Q: What does DFT-HSE06 give for a Ni atom occupying a Mg lattice site (Ni_Mg) in magnesium oxide in Fm-3m, no. 225 (charge 0, spin 1, about Oh symmetry, nucleus: Mg with 6 O at 2.10 Å, 4.21 Å from the atom with the most spin, mean of 6 alike)?
A: The ²⁵Mg quadrupolar coupling constant CQ is 0.43 MHz, the spin density integrated over the atom's Voronoi cell is 0.004 electrons, the spin-up minus spin-down s occupation in the atom's PAW sphere is 0.001 electrons and the Np↑ − Np↓ in the atom's PAW sphere is 0.001 electrons.

Task: estimate the PBEsol on HSE06 geometries result for the N–Mg complex (N_O–Mg_Hf) in monoclinic hafnia (charge 0, spin 1/2, on the O site with 3 Hf at a mean 2.08 Å, about C1 symmetry, nucleus: Mg with 6 O at 2.01 to 2.29 Å and 1 N at 2.37 Å, part of the defect, 2.37 Å from the atom with the most spin).
Answer: ²⁵Mg quadrupolar coupling constant CQ 5.15 MHz and spin density integrated over the atom's Voronoi cell 0.015 electrons

Q: What does r2SCAN on HSE06 geometries give for the Y–Mg complex (Y_Al–Mg_Al) in sapphire (aluminum oxide) (charge +1, spin 1, about C1 symmetry, nucleus: Mg with 5 O at 1.88 to 2.41 Å, part of the defect, 2.51 Å from the atom with the most spin)?
A: The ²⁵Mg quadrupolar coupling constant CQ is 16.1 MHz and the spin density integrated over the atom's Voronoi cell is -0.001 electrons.

Q: What does r2SCAN on HSE06 geometries give for the Mg–Mg complex (Mg_Ga–Mg_Ga) in beta-gallium(III) oxide in C2/m, no. 12 (charge +1, spin 3/2, on the Ga site with 6 O at a mean 2.00 Å and the Ga site with 6 O at a mean 2.00 Å, about C1 symmetry, nucleus: Mg with 6 O at 2.01 to 2.15 Å, part of the defect, 3.58 Å from the atom with the most spin)?
A: The ²⁵Mg quadrupolar coupling constant CQ is -4.24 MHz and the spin density integrated over the atom's Voronoi cell is -0.004 electrons.

Q: What does DFT-HSE06 give for Mg on Si's site next to Mg on Si's site in 4H-SiC in P63mc (4H polytype, charge 0, spin 2, on the hexagonal site of Si and the quasi-cubic site of Si, about C1 symmetry, nucleus: Mg with 4 C at 2.06 to 2.13 Å, part of the defect, 2.06 Å from the atom with the most spin) (remark: a state with opposed spins is lower; the ground state is unsure)?
A: The ²⁵Mg quadrupolar coupling constant CQ is -7.38 MHz, the ηQ is 0.50, the spin density integrated over the atom's Voronoi cell is 0.137 electrons, the spin-up minus spin-down s occupation in the atom's PAW sphere is -0.008 electrons, the Np↑ − Np↓ in the atom's PAW sphere is 0.049 electrons and the d-projected spin magnetization within the atom's PAW sphere is 0.020 electrons.

Q: What does DD-PBE0 on HSE06 geometries give for the vacancy–Mg complex (V_O–Mg_Zr) in monoclinic zirconium dioxide (charge +1, spin 1/2, on the O site with 3 Zr at a mean 2.09 Å, about C1 symmetry, nucleus: Mg with 6 O at 2.06 to 2.19 Å, part of the defect, 2.19 Å from the atom with the most spin) (remark: this charge is never the stable one)?
A: The ²⁵Mg quadrupolar coupling constant CQ is -8.40 MHz and the spin density integrated over the atom's Voronoi cell is -0.003 electrons.

Q: What does r2SCAN on HSE06 geometries give for Mg on Ga's site next to a vacancy of P in zinc-blende GaP in F-43m (charge +1, spin 1/2, about C3v symmetry, nucleus: Mg with 3 P at 2.46 Å, part of the defect, 3.95 Å from the atom with the most spin) (remark: this charge is never the stable one)?
A: The ²⁵Mg quadrupolar coupling constant CQ is 17.9 MHz and the spin density integrated over the atom's Voronoi cell is 0.131 electrons.

Q: What does DD-PBE0 on HSE06 geometries give for the Mg–Al complex (Mg_In–Al_In) in cubic indium(III) oxide (charge 0, spin 1/2, on the In site with 6 O at a mean 2.18 Å and the In site with 6 O at a mean 2.19 Å, about C1 symmetry, nucleus: Mg with 5 O at 2.01 to 2.28 Å, part of the defect, 2.6 Å from the atom with the most spin) (remark: a lower, rearranged state exists)?
A: The ²⁵Mg quadrupolar coupling constant CQ is -8.35 MHz and the spin density integrated over the atom's Voronoi cell is -0.004 electrons.